compound; space group; functional; E_f [eV/atom]
NiNbSi; P4/nmm; PBEsol; -0.76
Al4InRh5; P4/mmm; PET-OMat-S (machine-learned potential); -0.94